Simulation summary

Compound & Space group & System & Method & Result \\
\hline
Ni2Ge(BO3)2 & R-3 & (01-15) surface, ending in O over NiBO2 & r2SCAN+U+rVV10 & Ni magnetic moment (topmost sites, within atomic spheres) 1.62 μ_B \\
GdAl$_{0.875}$V$_{0.125}$O$_{3}$ & Pnma, orthorhombic & random substitutional alloy & r2SCAN+U & E$_{mix}$ 6.0 meV/atom; interaction parameter of mixing Ω$_{mix}$ 0.275 eV per shared site; total spin moment per atom 1.35 μB/atom; crystal density 7.42 g/cm^3; excess volume relative to Vegard's law 0.2 % \\